DFT results

| Compound | Case | Functional | Remark | Passivation reaction energy (negative if exothermic) exchanging atoms with grey As and Si (Fermi level at mid-gap of Si0.5Ge0.5) [eV] |
|---|---|---|---|---|
| Si dangling bond (backed by one Ge, one O and one Si) with As in place of the Si near the interface of HfO2/SiO2 on Si0.5Ge0.5(001) strained to Si | 0.6 Å beneath interface 1 in Si₀.₅Ge₀.₅, upper (001) Si₀.₅Ge₀.₅–SiO₂ interface | HISS | one site in one model; not checked against measurements | -0.05 |